Calculated properties

Al2SiS in I-42d / r2SCAN meta-GGA / elastic stiffness constant C13 52.44 GPa / elastic stiffness constant C33 112.1 GPa / elastic stiffness constant C44 49.48 GPa / Poisson's ratio (Hill) 0.271 / speed of sound (longitudinal, polycrystalline) 7.503 km/s / v_t (polycrystal) 4.203 km/s
VHfTi2Ge2 in P-4m2, tetragonal / r2SCAN meta-GGA / formation energy per atom -0.53 eV per atom